Simulation summary

At the DFT-r2SCAN level, Y<sub>10</sub>RuZn<sub>3</sub> (P6<sub>3</sub>/mmc) shows a shortest Y–Ru bond length of 2.75 Å and a shortest Y–Zn bond length of 3.06 Å.
At the DFT-r2SCAN level, Ag4Al5 (C2/m) shows an Ag 4d contribution to N(E<sub>F</sub>) in states per eV per Ag atom of 0.074 and an Al 3p contribution to N(E<sub>F</sub>) in states per eV per Al atom of 0.27.
At the DFT-r2SCAN level, the 119Sn Mössbauer parameters of Au<sub>4</sub>Ga<sub>2</sub>Sn<sub>5</sub> (C2/m) shows a mean isomer shift δ with respect to CaSnO<sub>3</sub> or SnO<sub>2</sub> of 2.59 mm/s.
According to DFT-r2SCAN, Y<sub>5</sub>PtAu<sub>4</sub> (P4/mmm) has a mean Bader basin volume V<sub>Bader</sub> of Y of 15.3 Å³, a mean Bader basin volume V<sub>Bader</sub> of Pt of 29.3 Å³ and a mean Bader basin volume V<sub>Bader</sub> of Au of 30.1 Å³.
According to DFT-r2SCAN, Li<sub>8</sub>LuO<sub>6</sub> (R-3) has a magnetic moment per atom of 0.1 μB per atom.
At the r2SCAN+rVV10 level, C<sub>8</sub>H<sub>4</sub>K<sub>2</sub>O<sub>4</sub> (P2<sub>1</sub>/c) shows a bulk modulus divided by modulus of rigidity of 2.69, a speed of sound (longitudinal) of 4.51 km s⁻¹, a shear wave velocity of 2.25 km s⁻¹, a mean sound speed of 2.52 km s⁻¹, a Debye temperature θ<sub>D</sub> of 331 K and a κ<sub>L</sub>,min of 0.97 W m-1 K-1.
According to DFT-r2SCAN, Ti<sub>3</sub>Pd<sub>2</sub>Si<sub>3</sub> (Cmcm) has an abs. cross section per particle volume (small sphere in water, 400–700 nm) of 15 μm²/μm³ and an abs. cross section per particle volume (small sphere in water, 700–1350 nm) of 4.9 μm²/μm³.
According to DFT-r2SCAN, CeTh<sub>2</sub>PuS<sub>4</sub> (P2/m) has a shortest Pu–S bond length of 2.83 Å, a shortest Ce–S bond length of 2.86 Å and a shortest Th–S bond length of 2.86 Å.
At the DFT-r2SCAN level, HfTi<sub>2</sub>Nb (P2<sub>1</sub>/m) shows an average volume per atom of 19 Å³ per atom.
At the r2SCAN shifted to the HSE06 gap + spin-orbit coupling level, BiTaO<sub>4</sub> (Cm) shows a n<sub>∞</sub> of 2.16, a high-frequency relative permittivity of 4.68, a 589 nm refractive index of 2.23, an optical birefringence (λ → ∞) of 0.056, a 589 nm birefringence of 0.065 and an Abbe number of 23.
At the DFT-r2SCAN level, Li<sub>4</sub>CaN<sub>2</sub> (I4<sub>1</sub>/amd) shows an electron effective mass m<sub>n</sub>* (density of states) of 0.33 m_e, a N<sub>c</sub> at room temperature of 4.8e+18 cm^-3, a gap to the next-higher conduction band of 1.23 eV, a hole effective mass of 3.4 m_e, a valence band DOS mass of 6.5 m_e and an effective density of states in the valence band at room temperature of 4.2e+20 cm^-3.
At the DFT-r2SCAN level, Na<sub>3</sub>PaU<sub>2</sub>N<sub>6</sub> (C2/m) shows a number of electrons in occupied 6d states per Pa atom of 1.9, a normalized first moment of the occupied Pa 6d projected density of states about the VBM of -3.52 eV, a number of electrons in occupied 5f states per Pa atom of 1.5, a normalized first moment of the occupied Pa 5f projected density of states about the VBM of -2.29 eV, a number of electrons in occupied 6d states per U atom of 1.8 and a normalized first moment of the occupied U 6d projected density of states about the VBM of -3.51 eV.
According to DFT-r2SCAN, Zr<sub>3</sub>CoBi (P2<sub>1</sub>/m) has a single-crystal elastic constant C11 of 151 GPa, a single-crystal elastic constant C12 of 80.2 GPa, a single-crystal elastic constant C13 of 65.9 GPa, a single-crystal elastic constant C22 of 133 GPa, a single-crystal elastic constant C23 of 83.0 GPa and a single-crystal elastic constant C33 of 184 GPa.
At the r2SCAN+rVV10 level, AgMgTe<sub>2</sub> (Amm2) shows a ΔE<sub>f</sub> of -0.4 eV/atom.
According to r2SCAN + spin-orbit coupling, KSF<sub>5</sub> (Cc) has a valence-band spin splitting Δ<sub>v</sub> of 1 meV and a spin splitting of the conduction band of 0.00 meV.
At the DFT-r2SCAN level, Sc<sub>3</sub>AsS<sub>2</sub> (P-3m1) shows a shear modulus μ of 60.9 GPa, a modulus of elasticity of 152 GPa, a Poisson ratio of 0.25, a crystal density of 4.07 g/cm³, a bulk modulus of elasticity of 99.3 GPa and a universal anisotropy index A^U of 0.80.